Computed values

crystal & case & method & interatomic Ge-Cl distance in the activated complex (bond made by the reaction) [Å] & interatomic Ge-H distance in the activated complex (bond made by the reaction) [Å] & Cl-H separation at the saddle point (bond broken in the reaction) [Å] & Ge-Ge distance at the transition state, a bond that the reaction breaks [Å] & lower-bound estimate of the imaginary harmonic frequency at the transition state [cm-1] \\
\hline
Ge(111) whose top-layer Ge atoms each carry one H & etch step (*Ge)3Ge(OCH3) + HCl(g) → (*Ge)2GeCl(OCH3) + *GeH (HCl breaking the Ge-Ge back bond), 1.25 nm² surface cell & r²SCAN+rVV10 & 2.88 & 1.76 & 1.87 & 2.96 & 538 \\